{"compound": "SnHf₃S₇Se", "space_group": "P3m1", "method": "LDA", "E_form [eV/atom]": -1.36}
{"compound": "Pt2RhCo4Ni", "space_group": "P4/mmm", "method": "r2SCAN", "E_form [eV/atom]": -0.08}
{"compound": "Pd₄Nb₃Si₄", "space_group": "Immm", "method": "PBEsol", "E_form [eV/atom]": -0.63}
{"compound": "CdMgO₂", "space_group": "P4/mmm", "method": "LDA", "remark": "doubtful: it includes the strain energy of another functional's geometry", "E_form [eV/atom]": -2.01}
{"compound": "IrKS₂", "space_group": "R-3m", "method": "LDA", "E_form [eV/atom]": -0.89}
{"compound": "Fe₇Si", "space_group": "I4/mmm", "method": "PET-OMat-S (machine-learned potential)", "E_form [eV/atom]": -0.15}
{"compound": "Sn₆AuCu", "space_group": "R-3", "method": "SevenNet-0 (machine-learned potential)", "E_form [eV/atom]": -0.06}
{"compound": "BiSr₂SbO₂S₃", "space_group": "P-1", "system": "P-1-ordered, unlike-pair fraction 80%", "method": "HSE06", "E_form [eV/atom]": -1.58}
{"compound": "NiAl₂", "space_group": "I4/mcm", "method": "WC", "remark": "doubtful: it includes the strain energy of another functional's geometry", "E_form [eV/atom]": -0.49}
{"compound": "Al₂GaCr", "space_group": "I4/mmm", "method": "PET-OMat-S (machine-learned potential)", "E_form [eV/atom]": -0.11}
{"compound": "Hg₃Mg₂SSe₄", "space_group": "R3m", "method": "PBEsol", "E_form [eV/atom]": -0.61}
{"compound": "C₉H₁₄F₆N₂O₄", "space_group": "P2₁", "method": "rVV10", "E_form [eV/atom]": -0.78}
{"compound": "Cd2Hg4S3Se3", "space_group": "P3m1", "method": "HSE06", "E_form [eV/atom]": -0.41}
{"compound": "BaRuN3", "space_group": "Cmcm", "method": "r2SCAN", "remark": "doubtful", "E_form [eV/atom]": -0.40}
{"compound": "Mo₆Ti₃Hf₅", "space_group": "Pm", "method": "PBEsol", "E_form [eV/atom]": 0.04}
{"compound": "PtCu3Al", "space_group": "Imm2", "method": "MACE-MPA-0 (machine-learned potential)", "E_form [eV/atom]": -0.35}
{"compound": "cubic GaFeMn₂", "method": "HSE06", "remark": "doubtful: it includes the strain energy of another functional's geometry", "E_form [eV/atom]": 0.33}
{"compound": "La₂SrS₂F₄", "space_group": "I4/mmm", "method": "PBEsol", "E_form [eV/atom]": -3.43}
{"compound": "Cu₄Ru₅Nb₃", "space_group": "Pmmm", "method": "MACE-MPA-0 (machine-learned potential)", "E_form [eV/atom]": -0.07}
{"compound": "CoPt3", "space_group": "P4/nmm", "method": "PBEsol", "E_form [eV/atom]": -0.01}
{"compound": "inverse perovskite InSc₃N", "method": "r2SCAN", "E_form [eV/atom]": -1.29}
{"compound": "Ca2MnN3", "space_group": "P-1", "method": "PBEsol", "E_form [eV/atom]": -0.98}
{"compound": "BrI", "space_group": "P6₃/mmc", "expt.": "BrI (orthorhombic, Cmc21): formation enthalpy -10 kJ/mol", "method": "r²SCAN+D3(BJ)", "E_form [eV/atom]": 0.11}
{"compound": "NbFe2Al", "space_group": "P4/mmm", "method": "RPA@PBEsol", "remark": "doubtful: it includes the strain energy of another functional's geometry", "E_form [eV/atom]": -0.23}
{"compound": "Co3Ag3Sn2", "space_group": "P-4m2", "method": "HSE06", "remark": "doubtful: it includes the strain energy of another functional's geometry", "E_form [eV/atom]": 0.14}
{"compound": "Pb₃BaO₄", "space_group": "Cmmm", "method": "r2SCAN", "E_form [eV/atom]": -1.50}
{"compound": "CsTaF3", "space_group": "P63/mmc", "method": "mBEEF", "remark": "doubtful: it includes the strain energy of another functional's geometry", "E_form [eV/atom]": -2.25}
{"compound": "Ca₆Sr", "space_group": "R-3", "method": "PBEsol", "E_form [eV/atom]": 0.02}
{"compound": "W₂B₃", "space_group": "Imm2", "method": "r2SCAN", "E_form [eV/atom]": -0.29}
{"compound": "Ti₂SiGe", "space_group": "Pmc2₁", "method": "PBEsol", "E_form [eV/atom]": -0.75}
{"compound": "SnFeBe₄", "space_group": "F-43m", "method": "BEEF-vdW", "E_form [eV/atom]": 0.05}
{"compound": "Fe2GaAsO6", "space_group": "R3", "method": "PBE+U", "E_form [eV/atom]": -1.69}